α-lead(II) oxide [#129], neutral O vacancy, O-rich environment, 32 atoms per supercell / LDA / energy of formation 3.69 eV
(11-20) trigonal AuCu2 surface [#164], film thickness 4.1 Å / PBE+D3(BJ) / electron work function 4.64 eV